Computed values

Crystal; Symmetry; Method; Remark; Excess enthalpy over a mechanical mixture of C2/m NiAl₃ and C2/m TiAl₃ [meV per atom]
Al9 Ni2 Ti1; P-1; MEAM (force field); doubtful: the cell and its end members may not have kept one structure; 13.36